Relaxed structures from a DFT study of one Ar atom in amorphous MgAl2O4

They can include metastable forms, forms that only their symmetry keeps from distorting, and reference structures, such as a clean host or a free molecule. Many lattices were held, and may come from another functional. Learned potentials proposed many of the starting structures, and made any amorphous part.

A cell of the film (30 Al, 15 Mg and 60 O atoms), relaxed in r2SCAN+rVV10:
105
Lattice="10.4466 0.2226 -0.0944 0.2246 10.2154 -0.1457 -0.094 -0.1439 10.696" pbc="T T T"
O 3.421 5.055 -0.1
O 6.051 5.213 0.009
O 1.655 8.657 0.103
Mg 2.825 6.977 0.182
O 0.064 0.752 0.319
Mg 2.343 0.203 0.546
O 10.041 6.044 0.491
Al 5.804 3.647 0.697
O 4.825 7.697 0.659
Al 3.196 3.42 0.841
O 7.583 7.48 1.014
Mg 0.447 4.185 1.062
Al 6.109 6.614 1.08
O 5.663 0.991 1.306
Mg 7.061 9.344 1.254
O 3.063 1.739 1.598
Al 9.051 6.856 1.682
Al 9.811 1.459 1.768
O 7.149 3.192 1.753
O 9.705 3.212 1.791
O 8.258 0.606 2.048
O 4.638 3.852 2.012
O 2.634 6.873 2.142
Mg 1.31 8.363 2.091
O 2.01 4.079 2.238
O 3.033 9.578 2.215
O 9.876 8.187 2.362
Al 4.19 0.543 2.506
Al 6.887 1.603 2.476
Mg 4.249 7.996 2.669
O 5.641 9.432 2.843
Al 8.438 3.862 2.875
O 8.634 5.626 2.915
O 5.807 6.376 2.854
Al 2.481 5.486 3.13
O 0.501 1.069 3.299
Mg 2.089 2.467 3.363
Al 5.211 4.758 3.368
O 6.286 1.474 4.11
O 6.761 4.436 4.094
Al 7.351 6.232 4.117
O 7.839 7.934 4.109
Al 9.542 8.555 4.095
Mg 2.305 10.027 4.05
O 3.518 1.229 4.164
O 8.764 2.714 4.207
O 1.18 5.921 4.209
O 0.889 8.784 4.164
O 3.787 5.102 4.293
Mg 6.928 9.646 4.405
Al 9.81 1.362 4.623
O 3.225 8.215 4.651
O 9.019 10.155 4.859
Al 1.564 7.456 5.1
Al 4.891 1.387 5.293
O 1.804 3.329 5.319
Mg 7.19 3.069 5.445
Al 1.124 4.909 5.639
O 10.142 7.718 5.702
O 5.423 9.937 5.747
Al 4.337 8.566 5.95
O 7.588 6.014 5.953
O 0.55 0.922 6.06
O 5.362 2.804 6.174
O 10.024 5.015 6.24
Mg 4.046 5.394 6.246
O 5.174 7.055 6.171
O 2.134 6.289 6.498
Mg 10.091 9.682 6.64
Al 1.629 2.188 6.659
Al 9.14 6.568 6.672
O 8.313 2.92 7.04
Al 6.612 6.908 7.157
O 3.162 1.566 7.33
O 3.203 8.864 7.267
O 7.963 8.048 7.428
Al 9.562 4.027 7.735
Mg 4.819 2.732 8.034
O 0.872 3.118 7.975
O 4.024 4.539 8.048
Al 2.092 7.311 8.076
O 0.753 8.477 8.057
Al 2.871 0.136 8.315
O 9.105 5.728 8.346
O 8.816 0.243 8.408
Al 8.092 1.883 8.447
O 5.973 6.67 8.737
O 6.418 1.732 8.908
Al 8.109 9.043 8.886
O 1.357 0.498 9.13
Mg 2.166 4.359 9.058
O 1.198 6.083 9.14
O 3.529 7.067 9.075
O 9.309 2.889 9.305
Al 4.634 5.595 9.393
Al 10.001 6.615 9.589
Mg 5.024 8.297 9.55
O 3.94 -0.043 9.725
Al 0.452 1.933 9.694
Al 0.404 9.269 9.663
O 9.429 8.315 9.82
O 6.703 9.49 9.877
Al 5.431 0.891 10.166
O 4.597 2.6 10.319
O 1.529 3.06 10.502

A cell of the film (30 Al, 15 Mg and 60 O atoms), relaxed in r2SCAN+rVV10:
105
Lattice="10.2753 0.0118 -0.1929 0.0118 10.4758 -0.1255 -0.1924 -0.1262 10.6715" pbc="T T T"
O 5.147 3.693 -0.129
Mg 6.173 0.332 -0.042
O 3.037 1.403 0.015
O 1.702 3.535 0.202
Mg 9.903 3.892 0.168
O 8.017 4.65 0.225
Al 5.671 7.754 0.195
O 10.108 1.621 0.363
O 7.191 2.032 0.49
O 3.999 7.946 0.591
Al 1.984 5.234 0.726
O 9.704 8.463 0.718
Al 6.647 3.663 0.791
O 1.823 7.024 0.796
Mg 3.408 10.068 0.818
Al 8.214 9.26 1.195
O 6.961 7.986 1.434
Al 2.138 2.193 1.507
O 5.264 10.382 1.455
O 0.378 5.219 1.72
O 1.912 0.38 1.999
O 3.173 5.259 2.057
Al 3.363 7.094 2.064
Mg 0.394 7.254 2.093
Mg 9.978 1.05 2.362
O 3.571 2.652 2.398
O 8.03 0.106 2.453
O 6.258 4.198 2.489
O 0.806 2.705 2.741
Al 4.367 4.159 2.86
O 4.87 6.787 2.904
Al 6.262 0.182 3.022
O 2.232 8.131 3.026
Al 6.321 7.613 3.109
Al 0.475 4.34 3.225
Al 1.873 9.852 3.296
Al 7.422 4.694 3.812
O 10.151 7.266 3.762
O 0.234 10.207 3.792
O 9.193 4.479 3.91
O 6.245 9.16 3.879
O 5.697 1.5 4.005
O 7.377 6.499 4.087
Mg 3.588 1.802 4.217
O 3.036 -0.04 4.555
O 4.306 3.752 4.61
O 1.392 5.014 4.648
Mg 1.708 7.197 4.767
Al 8.887 7.076 4.889
Al 10.032 9.584 5.132
O 6.822 4.074 5.327
Al 5.764 2.62 5.354
O 8.563 8.675 5.499
O 3.474 7.708 5.585
Al 0.007 4.636 5.77
Mg 6.577 9.015 5.763
O 1.923 2.399 5.909
Mg 2.926 4.34 5.939
Al 3.202 9.488 5.88
O 1.207 8.771 5.97
O 9.758 0.507 6.348
O 9.535 3.255 6.272
O 9.468 6.096 6.303
O 6.863 1.719 6.544
O 4.426 1.901 6.472
Mg 6.275 5.407 6.62
O 4.868 9.732 6.645
Al 0.39 1.994 6.715
Al 4.224 7.078 7.002
O 6.06 7.376 7.023
O 4.338 5.334 7.088
Al 5.619 0.781 7.329
Al 2.849 1.796 7.321
O 1.333 4.834 7.259
Mg 7.966 3.089 7.386
O 2.588 0.017 7.493
O 7.208 9.808 7.567
Al 8.719 0.199 7.755
Mg 1.332 8.96 7.93
O 7.186 4.68 8.122
Al 0.104 5.862 8.082
O 3.266 7.727 8.31
O 1.088 2.065 8.358
Al 6.761 8.3 8.396
O 3.265 3.125 8.544
O 9.923 9.763 8.627
O 8.472 1.663 8.677
Mg 3.902 9.603 8.659
O 0.566 7.34 8.938
O 4.99 0.952 9.042
Al 1.548 3.835 8.978
Mg 4.369 4.91 9.107
O 8.093 7.307 9.124
O -0.161 4.635 9.301
Al 7.391 5.598 9.561
Al 9.542 8.31 9.621
O 5.576 8.856 9.578
O 2.536 5.438 9.718
Mg 1.049 0.637 9.878
Al 4.041 2.247 9.884
O 5.753 6.184 9.926
Al 2.372 7.399 9.904
O 2.161 9.307 9.853
Al 8.366 1.195 10.349
O 7.843 9.971 10.308

A cell of the film with one added Ar (30 Al, 1 Ar, 15 Mg and 60 O atoms), relaxed in r2SCAN+rVV10:
106
Lattice="10.2753 0.0118 -0.1929 0.0118 10.4758 -0.1255 -0.1924 -0.1262 10.6715" pbc="T T T"
Mg 6.155 0.306 0.019
O 3.049 1.426 0.01
Al 5.645 7.702 0.14
O 1.692 3.552 0.189
Mg 9.88 3.874 0.154
O 8.004 4.617 0.184
O 10.084 1.63 0.374
O 7.18 1.991 0.53
O 4 7.87 0.618
Al 1.901 5.266 0.7
O 9.659 8.423 0.708
Al 6.656 3.636 0.805
O 1.781 7.058 0.792
Mg 3.358 10.064 0.807
Al 8.14 9.148 1.186
O 6.884 7.853 1.425
Al 2.273 2.3 1.489
O 5.16 10.338 1.459
O 0.306 5.236 1.699
O 1.964 0.457 2.047
O 2.994 5.25 2.106
Al 3.327 7.042 2.069
Mg 0.357 7.261 2.09
Mg 10.228 1.081 2.299
O 3.734 2.769 2.317
O 7.849 10.345 2.36
O 6.344 4.195 2.5
O 0.964 2.782 2.745
Al 4.412 4.351 2.883
O 4.844 6.474 2.91
Al 6.128 0.04 3.048
O 2.299 8.153 3.036
Al 6.24 7.468 3.101
Al 0.562 4.412 3.224
Al 1.923 9.863 3.317
Al 7.485 4.683 3.824
O 10.175 7.318 3.764
O 0.261 10.197 3.751
O 9.279 4.599 3.945
O 6.01 8.995 3.881
Ar 8.542 1.936 4.01
O 5.638 1.392 4.051
Mg 3.62 1.836 4.09
O 7.379 6.48 4.1
O 3.044 0.016 4.583
O 4.322 3.754 4.603
O 1.445 5.078 4.674
Mg 1.723 7.222 4.782
Al 8.894 7.093 4.873
Al 10.034 9.598 5.101
Al 5.748 2.595 5.35
O 6.837 4.044 5.316
O 8.538 8.712 5.434
O 3.481 7.738 5.592
Mg 6.542 8.997 5.739
Al 0.045 4.684 5.787
O 1.929 2.436 5.934
Mg 2.945 4.344 5.937
Al 3.214 9.52 5.893
O 1.21 8.804 5.966
O 9.778 0.522 6.348
O 9.566 3.31 6.318
O 9.495 6.15 6.306
O 6.892 1.695 6.531
O 4.463 1.938 6.531
Mg 6.269 5.401 6.591
Al 0.401 2.022 6.738
O 4.87 9.749 6.668
Al 4.22 7.087 7.006
O 6.054 7.376 7.007
O 4.333 5.343 7.077
Al 2.869 1.817 7.322
O 1.346 4.867 7.278
Al 5.646 0.783 7.351
Mg 7.968 3.087 7.38
O 2.59 0.043 7.509
O 7.217 9.797 7.558
Al 8.715 0.212 7.744
Mg 1.324 8.991 7.93
O 7.209 4.686 8.078
Al 0.101 5.89 8.091
O 3.262 7.741 8.314
O 1.08 2.089 8.379
Al 6.755 8.294 8.383
O 3.266 3.138 8.559
O 9.92 9.789 8.637
O 8.452 1.659 8.696
Mg 3.909 9.617 8.66
O 0.563 7.371 8.938
Al 1.548 3.856 8.975
O 5.017 0.945 9.067
Mg 4.354 4.905 9.09
O 8.089 7.301 9.107
O -0.151 4.671 9.321
Al 7.392 5.577 9.531
Al 9.518 8.326 9.614
O 5.566 8.841 9.575
O 2.529 5.461 9.729
O 5.746 6.167 9.848
Mg 1.046 0.685 9.88
Al 4.074 2.254 9.881
Al 2.354 7.403 9.899
O 2.164 9.316 9.867
O 7.826 9.929 10.317
Al 8.343 1.159 10.365
O 4.987 3.581 10.521

A cell of the film with one added Ar (30 Al, 1 Ar, 15 Mg and 60 O atoms), relaxed in r2SCAN+rVV10:
106
Lattice="10.2753 0.0118 -0.1929 0.0118 10.4758 -0.1255 -0.1924 -0.1262 10.6715" pbc="T T T"
Mg 6.058 0.541 -0.119
O 7.917 10.421 -0.085
O 2.881 1.316 -0.022
Al 8.965 1.33 -0.034
O 5.919 2.545 0.007
Ar 4.798 5.218 0.038
O 1.31 3.573 0.12
Mg 9.565 4.131 0.148
O 7.714 4.859 0.204
Al 5.72 7.948 0.194
O 9.542 8.421 0.57
Al 1.74 5.274 0.749
O 0.282 1.043 0.813
O 1.856 7.134 0.794
Mg 3.411 9.992 0.796
O 4.168 8.063 0.923
Al 7.001 3.496 0.994
O 8.511 2.563 1.18
Al 1.792 2.104 1.332
Al 8.182 9.299 1.254
O 6.904 8.035 1.546
O 3.753 3.005 1.596
O 5.209 0.194 1.7
O 0.168 5.333 1.68
Mg 0.326 7.36 2.01
Al 3.247 7.121 2.112
O 2.393 0.579 2.248
O 2.783 5.315 2.219
O 6.311 4.115 2.516
Mg 9.712 1.348 2.598
O 8.022 -0.023 2.692
Al 4.341 4.431 2.687
O 0.874 2.815 2.753
O 4.799 6.364 2.911
Al 6.282 -0.012 3.128
Mg 3.97 1.471 3.14
Al 6.183 7.426 3.124
O 2.197 8.236 3.087
Al 0.454 4.456 3.209
Al 1.924 9.996 3.409
O 10.079 7.133 3.628
Al 7.446 4.591 3.82
O 0.272 10.403 3.84
O 9.184 4.369 3.931
O 5.964 8.957 3.906
O 5.792 1.352 4.096
O 4.144 3.482 4.204
O 7.29 6.397 4.167
O 3.18 0.078 4.567
O 1.319 5.017 4.737
Al 8.858 7.125 4.813
Mg 1.606 7.245 4.777
Al 5.492 2.695 5.132
Al 9.908 9.704 5.121
O 8.427 8.757 5.243
O 6.704 3.958 5.265
Mg 2.881 4.108 5.598
O 3.364 7.828 5.684
Al -0.066 4.587 5.84
Mg 6.574 8.998 5.802
Al 3.455 9.611 5.829
O 0.822 8.583 5.939
O 2.143 2.412 6.231
O 9.253 6.047 6.221
O 9.575 3.132 6.311
Mg 6.42 5.558 6.331
O 9.829 0.502 6.488
O 5.022 9.931 6.513
O 4.298 5.213 6.629
O 4.757 2.283 6.737
Al 0.547 1.962 6.836
O 5.947 7.382 6.946
O 7.27 1.548 7.042
Al 4.15 6.937 6.96
O 2.612 10.378 7.276
Al 5.755 0.817 7.446
O 1.03 4.808 7.455
Al 3.086 1.712 7.663
Mg 8.161 3.203 7.69
Mg 1.156 9.051 7.748
O 7.239 9.682 7.724
Al 8.551 0.424 7.831
Al 10.058 5.981 7.89
Mg 4.957 3.911 7.965
O 6.772 4.614 8.042
O 3.425 7.512 8.424
O 1.25 2.033 8.481
Al 6.657 8.146 8.47
O 8.308 7.308 8.693
Mg 3.844 9.508 8.653
O 9.861 9.861 8.669
O 0.562 7.391 8.829
O 4.637 0.917 8.87
O 3.416 3.2 8.931
O 8.763 1.825 9.031
Al 1.66 3.833 8.987
O 9.225 4.881 8.98
Al 7.537 5.613 9.353
Al 9.52 8.339 9.483
O 6.198 6.779 9.646
O 5.517 9.093 9.648
O 2.081 5.433 9.729
Al 2.188 7.304 9.734
Mg 1.084 0.475 9.806
O 2.176 9.195 9.803
Al 3.96 2.361 10.516

A cell of the film with one added Ar (30 Al, 1 Ar, 15 Mg and 60 O atoms), relaxed in r2SCAN+rVV10:
106
Lattice="10.2753 0.0118 -0.1929 0.0118 10.4758 -0.1255 -0.1924 -0.1262 10.6715" pbc="T T T"
Mg 6.185 0.231 -0.095
Al 8.95 1.375 -0.15
O 8.064 10.358 -0.14
O 1.354 3.598 0.038
Mg 9.564 4.142 0.079
Al 5.623 7.591 0.058
O 7.853 5.178 0.28
O 9.246 8.044 0.403
O 3.99 7.563 0.531
O 0.299 1.289 0.703
Al 1.822 5.205 0.722
Al 6.927 3.809 0.805
O 1.674 7.001 0.844
O 8.303 2.66 0.852
Al 8.115 9.141 1.131
Al 2.007 2.125 1.214
O 3.857 3.046 1.378
O 6.742 7.969 1.424
Ar 0.936 9.446 1.417
O 5.67 0.347 1.698
O 0.189 5.126 1.68
Mg 0.006 7.035 1.869
Al 3.239 7.035 2.049
O 2.785 5.25 2.218
O 6.29 4.11 2.446
O 2.673 0.911 2.471
Mg 9.91 1.15 2.521
O 8.308 10.245 2.509
Al 4.339 4.401 2.631
Mg 4.553 1.615 2.662
O 4.82 6.334 2.837
O 0.988 2.738 2.855
Al 6.193 7.394 3.066
Al 6.582 -0.026 3.152
Al 0.506 4.388 3.218
O 2.576 8.231 3.155
Al 2.268 9.958 3.335
O 10.163 7.207 3.577
Al 7.424 4.569 3.773
O 6.105 8.947 3.845
O 9.194 4.349 3.897
O 7.376 6.396 4.035
O 0.583 0.027 4.067
O 6.053 1.349 4.075
O 3.919 3.356 4.064
Mg 2.356 1.95 4.199
O 1.346 4.984 4.728
Mg 1.696 7.313 4.721
O 3.176 0.152 4.769
Al 8.906 7.137 4.759
Al 10.062 9.7 5.112
O 6.605 3.956 5.182
O 8.531 8.776 5.247
Al 5.903 2.353 5.478
Mg 2.997 4.227 5.686
O 3.41 7.852 5.664
Mg 6.601 9.005 5.739
Al -0.086 4.582 5.755
O 1.933 2.442 6.034
O 0.951 8.607 5.997
Al 3.446 9.612 5.99
O 9.364 6.074 6.165
O 9.458 3.209 6.296
O 9.754 0.54 6.407
Mg 6.22 5.41 6.378
O 4.562 1.999 6.643
O 5.049 9.823 6.621
O 7.022 1.64 6.755
Al 0.381 2.023 6.841
O 4.251 5.277 6.803
O 5.965 7.349 6.85
Al 4.144 7.023 6.98
Al 5.698 0.761 7.542
Al 2.949 1.797 7.46
O 1.118 4.728 7.451
O 2.663 -0.015 7.564
Mg 8.039 3.142 7.641
O 7.213 9.745 7.684
Al 8.662 0.233 7.8
Al 10.117 5.832 7.824
Mg 1.381 8.752 7.861
O 6.776 4.553 7.995
Al 6.575 8.172 8.321
O 1.197 2.068 8.39
O 3.309 7.658 8.352
O 9.864 9.71 8.598
O 3.408 3.138 8.7
O 8.068 7.286 8.704
O 8.659 1.682 8.838
Mg 4.869 4.6 8.769
O 9.194 4.817 8.908
O 0.504 7.187 8.863
Al 1.756 3.835 8.97
Mg 3.716 9.672 9.077
O 4.975 0.933 9.178
Al 7.5 5.593 9.276
Al 9.462 8.172 9.382
O 5.805 6.307 9.499
O 5.57 8.856 9.637
Mg 1.135 0.424 9.713
O 2.444 5.38 9.777
O 1.982 9.096 9.762
Al 2.357 7.293 9.919
Al 4.08 2.309 10.235
O 5.522 3.342 10.291
O 2.73 1.204 10.503

A cell of the film with one added Ar (30 Al, 1 Ar, 15 Mg and 60 O atoms), relaxed in r2SCAN+rVV10:
106
Lattice="10.2753 0.0118 -0.1929 0.0118 10.4758 -0.1255 -0.1924 -0.1262 10.6715" pbc="T T T"
O 8.04 10.34 -0.166
Al 8.958 1.351 -0.148
Al 5.687 7.487 0.002
O 1.219 3.581 0.122
Mg 9.499 4.248 0.187
O 7.733 5.179 0.284
O 4.073 7.101 0.383
O 9.558 8.327 0.591
Al 1.735 5.233 0.729
O 0.278 1.085 0.781
O 8.345 2.683 0.836
Al 6.878 3.748 0.805
O 1.726 7.053 0.773
Al 1.888 2.148 1.241
Al 8.179 9.195 1.162
Ar 3.99 9.555 1.28
O 3.81 3.127 1.378
O 6.789 7.979 1.373
O 5.877 0.812 1.643
O 0.149 5.31 1.73
Al 3.212 7.02 1.965
Mg 0.321 7.33 2.055
O 2.707 5.283 2.244
O 6.232 4.127 2.441
O 2.545 0.977 2.507
Mg 9.847 1.163 2.504
O 8.278 10.317 2.523
Al 4.273 4.456 2.631
Mg 4.517 1.762 2.689
O 4.766 6.424 2.85
O 0.87 2.793 2.862
Al 6.184 7.446 3.038
O 2.253 8.201 2.997
Al 6.58 0.121 3.117
Al 0.434 4.466 3.234
Al 2.111 9.96 3.284
O 10.121 7.223 3.71
Al 7.364 4.582 3.769
O 6.108 9.035 3.758
O 0.454 10.383 3.816
O 9.132 4.4 3.928
O 5.918 1.346 4.138
O 3.855 3.386 4.065
O 7.299 6.41 4.053
Mg 2.301 1.974 4.215
O 3.047 0.083 4.733
Mg 1.672 7.261 4.737
O 1.297 4.992 4.759
Al 8.823 7.092 4.818
Al 10.034 9.643 5.084
O 6.56 3.947 5.174
O 8.505 8.738 5.319
Al 5.821 2.373 5.511
O 3.44 7.769 5.536
Al 10.149 4.571 5.608
Mg 2.941 4.221 5.734
Mg 6.524 9.032 5.714
O 1.099 8.721 5.962
Al 3.26 9.533 5.963
O 1.871 2.409 6.055
O 9.306 6.051 6.231
O 9.407 3.161 6.293
O 9.715 0.486 6.393
Mg 6.262 5.404 6.378
O 4.9 9.763 6.639
O 4.478 1.99 6.652
O 6.925 1.615 6.75
O 4.282 5.245 6.791
O 6.004 7.344 6.806
Al 0.326 1.976 6.867
Al 4.177 7 6.896
O 1.062 4.678 7.432
Al 5.609 0.715 7.52
Al 2.888 1.773 7.497
O 2.58 -0.027 7.574
Mg 7.99 3.041 7.623
O 7.154 9.717 7.668
Al 8.651 0.147 7.818
Al 10.129 5.826 7.864
Mg 1.323 8.791 7.881
O 6.832 4.517 7.98
O 3.279 7.611 8.245
Al 6.594 8.104 8.343
O 1.131 2.035 8.426
O 9.897 9.688 8.607
O 3.344 3.13 8.721
Mg 4.9 4.532 8.709
O 8.636 1.619 8.825
O 0.527 7.202 8.848
O 8.123 7.341 8.89
Mg 3.764 9.556 8.898
Al 1.654 3.764 9.004
O 9.227 4.856 8.995
O 4.883 0.886 9.158
Al 7.533 5.576 9.266
O 5.867 6.347 9.315
Al 9.571 8.198 9.516
O 5.545 8.817 9.644
O 2.258 5.315 9.738
Mg 1.162 0.321 9.825
Al 2.369 7.202 9.831
O 2.057 9.04 9.779
Al 4.027 2.313 10.266
O 5.504 3.299 10.252
Mg 5.981 0.111 10.533
O 2.657 1.263 10.567

A cell of the film (30 Al, 15 Mg and 60 O atoms), relaxed in r2SCAN+rVV10:
105
Lattice="10.2753 0.0118 -0.1929 0.0118 10.4758 -0.1255 -0.1924 -0.1262 10.6715" pbc="T T T"
O 8.09 10.37 -0.188
O 1.303 3.608 0.106
Al 5.712 7.62 0.057
Mg 9.55 4.272 0.193
O 7.805 5.21 0.342
O 4.076 7.554 0.517
O 9.606 8.371 0.621
O 0.291 1.152 0.725
O 8.333 2.689 0.783
Al 6.912 3.804 0.81
Al 1.84 5.22 0.762
O 1.763 7.008 0.81
Al 1.932 2.125 1.223
Al 8.2 9.237 1.161
O 6.877 7.981 1.398
O 3.836 3.006 1.46
O 5.663 0.195 1.564
O 0.235 5.261 1.769
Al 3.308 7.033 2.024
Mg 0.33 7.286 2.054
O 2.85 5.249 2.236
O 2.544 0.832 2.419
Mg 4.431 1.378 2.395
Mg 9.881 1.126 2.475
O 6.282 4.108 2.456
O 8.245 10.384 2.506
Al 4.358 4.34 2.688
O 4.858 6.407 2.847
O 0.972 2.745 2.86
Al 6.262 7.423 3.041
O 2.348 8.179 3.019
Al 6.521 0.007 3.101
Al 0.484 4.403 3.259
Al 2.127 9.903 3.266
O 10.183 7.216 3.723
Al 7.404 4.579 3.79
O 6.15 8.973 3.828
O 0.456 10.312 3.767
O 5.789 1.369 3.899
O 9.174 4.344 3.936
O 7.388 6.399 4.04
Mg 2.402 1.938 4.228
O 3.972 3.397 4.236
O 3.025 0.067 4.732
O 1.327 4.97 4.776
Al 8.875 7.102 4.82
Mg 1.712 7.256 4.756
Al 10.073 9.651 5.081
O 6.54 3.972 5.17
Al 5.557 2.452 5.261
O 8.557 8.739 5.324
Al 10.158 4.575 5.607
O 3.448 7.751 5.584
Mg 6.559 9.036 5.747
Mg 2.915 4.235 5.849
O 1.789 2.409 6.034
O 1.155 8.756 5.977
Al 3.237 9.524 5.979
O 9.366 6.071 6.235
O 9.719 0.506 6.372
O 9.378 3.225 6.354
Mg 6.219 5.382 6.427
O 6.762 1.643 6.523
O 4.335 1.996 6.561
O 4.9 9.772 6.599
Al 0.269 2.014 6.9
O 4.261 5.276 6.881
O 6.016 7.334 6.863
Al 4.186 7.034 6.966
Al 5.501 0.803 7.388
Al 2.805 1.776 7.479
Mg 7.813 2.988 7.469
O 1.121 4.706 7.476
O 2.588 -0.022 7.618
O 7.211 9.705 7.606
Al 8.694 0.106 7.8
Mg 1.37 8.773 7.915
O 6.826 4.541 8.04
Al -0.127 5.826 8.072
O 3.293 7.676 8.308
Al 6.644 8.16 8.332
O 1.126 2.063 8.437
O 9.928 9.686 8.605
O 8.578 1.62 8.732
O 3.36 3.126 8.691
Mg 4.84 4.644 8.819
O 0.558 7.201 8.88
O 8.122 7.367 8.941
Al 1.718 3.817 9.021
O 9.263 4.925 9.05
Mg 3.751 9.622 9.018
O 4.939 0.946 9.104
Al 7.539 5.599 9.322
O 5.838 6.323 9.484
Al 9.605 8.204 9.544
O 5.586 8.854 9.59
Mg 1.172 0.342 9.806
O 2.481 5.339 9.798
O 2.029 9.077 9.848
Al 2.421 7.286 9.925
Al 4.063 2.297 10.185
O 5.482 3.339 10.315
Mg 6.037 0.107 10.443
Al 8.779 1.267 10.448
O 2.713 1.245 10.532
